DFT results

Calculations on Sb$_{4}$CoNi$_{3}$O$_{12}$ (P$\bar{1}$, triclinic) with PBE+U yield a cell parameter a of 5.443 Å, a b lattice parameter of 5.629 Å and a c-axis lattice parameter of 7.784 Å. With PBEsol, we obtain for Ag$_{5}$Ir$_{5}$YNa (Cmm2, orthorhombic) (at 3 gigapascals) a cell parameter a of 5.279 Å, a b lattice parameter of 9.278 Å, a c-axis lattice parameter of 8.764 Å, a density of 12.47 g/cc, an average nearest-neighbor distance of 2.629 Å and a shortest bond length from Na to its first coordination sphere of 2.768 Å. Calculations on MnAgK$_{2}$F$_{6}$ (Fm$\bar{3}$m, cubic) with PBE+U yield a cell parameter a of 8.651 Å. Calculations on Ga$_{2}$CdAs$_{2}$ (Cmmm, orthorhombic) (at 6 gigapascals) with r2SCAN+D3(BJ) yield a cell parameter a of 3.689 Å, a b lattice parameter of 18.98 Å, a c-axis lattice parameter of 2.669 Å, a density of 7.139 g/cc, an average nearest-neighbor distance of 2.568 Å and a shortest bond length from Ga to its first coordination sphere of 2.542 Å.